With r²SCAN, we obtain for ScSr$_{26}$O$_{27}$ (Fm$\bar{3}$m, no. 225) an incompressibility of 96 GPa.
Calculations on a neutral Sc vacancy in Sc3Co2Ge3 (Cmcm) (Sc-rich) with r²SCAN yield an E$_{f}$ of 3.17 eV.